ordered Mg$_{0.75}$Cd$_{0.25}$O (space group #123) | GGA-PBEsol | calculated minimum vertical band gap 2.669 eV
niobium iron antimonide (space group #216), (001)-plane biaxial strain: -3%, cell clamped out of plane | GW (G0W0@HSE06) | calculated minimum vertical band gap 0.877 eV
silver orthophosphate (space group #164), under uniaxial strain of +1% in the [11$\bar{2}$0] direction, other dimensions fixed | DD-PBE0 | calculated minimum vertical band gap 3.094 eV
ordered Sn$_{0.5}$Ge$_{0.5}$Se$_{2}$ (space group #12) | HSE06+D3(BJ) | calculated minimum vertical band gap 1.113 eV